Computed values

We ran DFT (LDA) on tetragonal TlInSe2 and found that its bulk modulus is 35 GPa.